First-principles data

B2AsSb in P3m1 | PW91 | theoretical min. direct gap: 1.063 eV
HfZr2C3 in #139 | PBE | DOS within ~0.2 eV of EF: 0.143 states/eV per atom | Drude plasma energy ħω_p averaged over directions: 2.972 eV | ωp (basal plane): 2.956 eV | ħω_p,c: 3.003 eV | ⟨ρλ⟩ (orientational average): 34.47 10⁻¹⁶ Ω m² | basal-plane resistivity scaling figure of merit (ρ0λ): 34.69 10⁻¹⁶ Ω m²
Y2Al3B3N8 in #6, at the lattice parameters of In2Al3B3N8 | PBEsol | directionally averaged hole effective mass (harmonic mean): 1.991 mₑ
Al4PAsSb2 in #156 | HSE06 | theoretical min. direct gap: 0.916 eV